crystal  space group  method  spin-orbit split-off energy [eV]  valence-band spin splitting [meV]  valence-band spin-splitting constant [eV Å]  conduction-band spin splitting Δ_c [meV]
MgCdGa4S8  P-4  r²SCAN + SOC  0.077  7  0.15  0.00